crystal, case, functional, remark, isotropic hyperfine parameter a for ²⁷Al [MHz], ²⁷Al anisotropic hyperfine constant b (A∥ = a + 2b) [MHz]
alpha-aluminium oxide, "Sb replacing Al (Sb_Al), charge +1, spin 1/2, about C3 symmetry, nucleus: Al with 6 O at 1.83 to 2.03 Å, 2.86 Å from the atom with the most spin", r²SCAN on HSE06 geometries, this charge is never the stable one; the isotropic part lacks core polarization, -2.48, 0.33